First-principles data

[r²SCAN+U] tetragonal V2NF3 (space group P4/mmm): magnetization M = 0.00 μB/atom
[r²SCAN+U] monoclinic Cu5Cr2TiO8 (space group C2/m) (remark: the magnetic order is undecided): magnetization M = 0.00 μB/atom
[r²SCAN] monoclinic Ba2Bi2OSe4 (space group C2/m): magnetization M = 0.00 μB/atom
[r²SCAN+rVV10] triclinic BiB2Se6 (space group P-1): magnetization M = 0.00 μB/atom